With r2SCAN+rVV10, we obtain for the band of the bend of SiH bonded to three Si (6 modes per cell) at the reacting site after the step SiH2Cl2(g) → SiHCl2* + H* (at two neighbouring top atoms (bare Si and bare Si)) on otherwise H-terminated Si(111) (1.2 nm² supercell) (remark: not checked against measurements; this method's intensities are noisy on Si and Ge, and weak ones by twofold or more; the product may have lower forms) an infrared intensity (per cell, field normal to the surface) of 0.1 km/mol. Calculations on the band of the rock of CH3 bonded to N (the 2nd highest in wavenumber of 3 such; one mode per cell) at the reacting site after the step O-H* + Mo(NtBu)2(NMe2)2 → O-Mo(NtBu)2(NMe2)* + HNMe2 on α-cristobalite SiO2(101) slab bearing 4.9 single silanols (≡Si-OH) per square nanometer of surface (1.6 nm² supercell) with r2SCAN+rVV10 (remark: not checked against measurements; the product may have lower forms) yield an infrared intensity (per cell, field normal to the surface) of 1.0 km/mol.